Simulation summary

unsupported 5-cation-layer (111) slab cleaved from ferroelectric o-Hf₀.₅Zr₀.₅O₂ (Pca21), polar axis c, Hf and Zr in alternate planes, at -1.5% biaxial strain, with 1 × (OH⁻ added on the positive face and H⁺ added on the negative face) per 44 Å² cell
functional: r²SCAN+rVV10
remark: not checked against measurements
cation Bader charge averaged over cation layer 1 (layer 1 at the positive polar face): 2.65 e
cation Bader charge averaged over cation layer 2 (layer 1 at the positive polar face): 2.67 e
cation Bader charge averaged over cation layer 3 (layer 1 at the positive polar face): 2.67 e
cation Bader charge averaged over cation layer 4 (layer 1 at the positive polar face): 2.67 e
cation Bader charge averaged over cation layer 5 (layer 1 at the positive polar face): 2.64 e

unsupported 5-cation-layer (111) slab cleaved from ferroelectric o-ZrO₂ (Pca21), polar axis c, with 1 × (F⁻ added on the positive face and H⁺ added on the negative face) per 46 Å² cell
functional: r²SCAN+rVV10
remark: not checked against measurements
cation Bader charge averaged over cation layer 1 (layer 1 at the positive polar face): 2.67 e
cation Bader charge averaged over cation layer 2 (layer 1 at the positive polar face): 2.68 e
cation Bader charge averaged over cation layer 3 (layer 1 at the positive polar face): 2.68 e
cation Bader charge averaged over cation layer 4 (layer 1 at the positive polar face): 2.68 e
cation Bader charge averaged over cation layer 5 (layer 1 at the positive polar face): 2.66 e

freestanding (111)-oriented cubic Fm-3m HfO₂ thin film with a thickness of 5 cation layers, at +3% biaxial strain, bare, held to its symmetry
functional: r²SCAN+rVV10
remark: not checked against measurements; keeps its phase only while its symmetry is held
mean QTAIM charge of the cations in cation plane 1 from the surface (top and bottom averaged): 2.68 e
mean QTAIM charge of the cations in cation plane 2 from the surface (top and bottom averaged): 2.70 e
mean QTAIM charge of the cations in cation plane 3 from the surface (top and bottom averaged): 2.71 e

a free-standing (100) film of 6 cation layers cut from β (C2/m) Ga2O3, indexed on a 12.2 × 3.0 × 5.8 Å cell, 2×1 cell, with 2 × (O replaced by NH) on each face per 35 Å² cell
functional: r²SCAN+rVV10
remark: not checked against measurements
mean QTAIM charge of the cations in cation plane 1 from the surface (top and bottom averaged): 1.83 e
mean QTAIM charge of the cations in cation plane 2 from the surface (top and bottom averaged): 1.96 e
mean QTAIM charge of the cations in cation plane 3 from the surface (top and bottom averaged): 1.96 e

a free-standing (001) film of 10 cation layers cut from rutile (P42/mnm) TiO2, 2×2 cell, with 2 × (O replaced by 2 F) on each face per 84 Å² cell
functional: r²SCAN+rVV10
remark: not checked against measurements
mean QTAIM charge of the cations in cation plane 1 from the surface (top and bottom averaged): 2.28 e
mean QTAIM charge of the cations in cation plane 2 from the surface (top and bottom averaged): 2.35 e
mean QTAIM charge of the cations in cation plane 3 from the surface (top and bottom averaged): 2.34 e
mean QTAIM charge of the cations in cation plane 4 from the surface (top and bottom averaged): 2.35 e
mean QTAIM charge of the cations in cation plane 5 from the surface (top and bottom averaged): 2.35 e

freestanding (11-20)-oriented α-Al₂O₃ (corundum structure, R-3c) film 2 cation layers thick, indexed on a 4.8 × 4.8 × 13.0 Å cell, bare
functional: r²SCAN+rVV10
remark: not checked against measurements; it may have no barrier to the lower form; only metastable
mean QTAIM charge of the cations in cation plane 1 from the surface (top and bottom averaged): 2.50 e